| Crystal | Symmetry | Functional | Result | observed |
|---|---|---|---|---|
| La3NTe | #63 | r2SCAN+rVV10 | ρ_calc 6.99 g/cm³; signed distance to the hull of all other phases (positive above) 36 meV/atom; cohesion energy 5.37 eV atom⁻¹; density of states at the Fermi level 0.64 per eV per atom | - |
| Li8Hf16N21 | C2/m | r²SCAN | ρ_calc 10.88 g/cm³; signed distance to the hull of all other phases (positive above) 18 meV/atom; cohesion energy 6.47 eV atom⁻¹; density of states at the Fermi level 0.17 per eV per atom | - |
| Sc4HfSiO4(AsO4)4 | #74 | r²SCAN | ρ_calc 4.90 g/cm³; signed distance to the hull of all other phases (positive above) 9 meV/atom; cohesion energy 5.84 eV atom⁻¹ | - |
| CoScS | F-43m | r²SCAN | ρ_calc 5.25 g/cm³; signed distance to the hull of all other phases (positive above) 566 meV/atom; cohesion energy 4.73 eV atom⁻¹ | - |
| V2W2O11 | #12 | r²SCAN | ρ_calc 5.42 g/cm³; signed distance to the hull of all other phases (positive above) 23 meV/atom; cohesion energy 6.14 eV atom⁻¹ | - |
| hexagonal-diamond Ge | - | r²SCAN | ρ_calc 5.28 g/cm³; signed distance to the hull of all other phases (positive above) 16 meV/atom; cohesion energy 3.86 eV atom⁻¹ | Ge (diamond, Fd-3m): density 5.32 g/cm³ (298 K), cohesive energy 3.88 eV per atom (0 K) |
| CuReO4 | #215 | r2SCAN+U+rVV10 | ρ_calc 6.55 g/cm³; signed distance to the hull of all other phases (positive above) 24 meV/atom | CuReO4 (phase not stated): density 5.7 g/cm³ |
| Ge6Si6TeS23 | #1 | r2SCANh | ρ_calc 2.86 g/cm³ | - |
| Fe10Si6B | #162 | r²SCAN | ρ_calc 6.66 g/cm³; signed distance to the hull of all other phases (positive above) 6 meV/atom; cohesion energy 5.02 eV atom⁻¹; density of states at the Fermi level 0.51 per eV per atom | - |
| ZnTa27WSi8N40 | #187 | r²SCAN | ρ_calc 11.64 g/cm³; signed distance to the hull of all other phases (positive above) 71 meV/atom; cohesion energy 7.12 eV atom⁻¹; density of states at the Fermi level 0.07 per eV per atom | - |
| Zn3(IO6)(IO3) | #146 | r²SCAN | ρ_calc 5.58 g/cm³; signed distance to the hull of all other phases (positive above) 57 meV/atom; cohesion energy 3.15 eV atom⁻¹ | - |
| BiTi2O4 | #15 | r²SCAN | ρ_calc 5.39 g/cm³; signed distance to the hull of all other phases (positive above) 86 meV/atom; cohesion energy 6.05 eV atom⁻¹; density of states at the Fermi level 0.17 per eV per atom | - |
| Y3Ni2RhSb3 | #44 | PBEsol | ρ_calc 7.39 g/cm³; signed distance to the hull of all other phases (positive above) 39 meV/atom; density of states at the Fermi level 0.49 per eV per atom | - |
| Ca7Cd4As4Te5 | #166 | r2SCAN+rVV10 | ρ_calc 4.98 g/cm³; signed distance to the hull of all other phases (positive above) 2 meV/atom; cohesion energy 3.61 eV atom⁻¹ | - |
| Na2NiGa6Al20O41 | #12 | r²SCAN | ρ_calc 4.15 g/cm³; signed distance to the hull of all other phases (positive above) 23 meV/atom; cohesion energy 5.94 eV atom⁻¹ | - |
| RbNi14Cu7Zn5Te2 | #99 | r²SCAN | ρ_calc 8.26 g/cm³; signed distance to the hull of all other phases (positive above) 68 meV/atom; cohesion energy 3.75 eV atom⁻¹; density of states at the Fermi level 0.50 per eV per atom | - |